Simulation summary

GGA-PBEsol gives the neutral point defect Va_Ba in Ag2Al2Ba in I4/mmm, No. 139 (25-atom cell, from the pure elements) a defect formation energy of 3.33 eV.

PBEsol+DMFT predicts that AlCo4Nb in F-43m, No. 216 has a highest long-lived on-site d-electron moment in the paramagnetic (PM) phase of 0.292 Bohr magnetons and a largest equal-time local magnetic moment of any d shell of 1.752 Bohr magnetons.

r²SCAN gives the neutral point defect Va_Sc in CSSc2 in R-3m, No. 166 (28-atom cell, from the pure elements) a defect formation energy of 7.84 eV.

r2SCAN+rVV10 predicts that Cu substituting for Ni (next to 4 Mo and 8 Pt) in MoPt4Ni3 in C2/m (1 in 12) has a density of electronic states g(E) within roughly 0.4 eV on either side of the Fermi level of 0.999 states/eV per atom, a spin polarization near E_F of -27.54 %, a cell spin magnetic moment of 12.83 Bohr magnetons and a largest local magnetic moment (spin contribution) of 1.025 Bohr magnetons.

GGA-PBEsol gives the point defect Sr_Nb in α-NbPd3 (1 in 9) a density of electronic states g(E) within roughly 0.4 eV on either side of the Fermi level of 0.491 states/eV per atom.

SCAN+rVV10 predicts that an atomically thin sheet of C12Ca in P6/mmm, No. 191 (2 layers) has a density of electronic states g(E) within roughly 0.2 eV on either side of the Fermi level of 0.183 states/eV per atom.

HSE predicts that the (110) surface of W2PtPd3 in Pmm2 (9.0 Å film) has a density of electronic states g(E) within roughly 0.2 eV on either side of the Fermi level of 0.412 states/eV per atom.

optB88-vdW gives the point defect Lu_Ba in Ba2BiO6Ta in C2/m, No. 12 (1 in 6) (remark: doubtful: it includes the strain energy of another functional's geometry) an energy of substitution of 1.00 eV.

LDA gives a (11-20) slab of CdNa2STe in P3m1, No. 156 (6.8 Å film) an ionization potential (IP) of 4.98 eV.

HSE predicts that BiNbTi6 in Amm2, No. 38 has an E_f of -0.05 eV atom⁻¹.

HSE predicts that a neutral F vacancy in CoIrF6 in R-3 (32-atom cell) has a cell spin magnetic moment of 15 Bohr magnetons and a largest local magnetic moment (spin contribution) of 2.734 Bohr magnetons.

r²SCAN predicts that MoPt2Cu in Cmmm has a density of electronic states g(E) within roughly 0.4 eV on either side of the Fermi level of 0.563 states/eV per atom.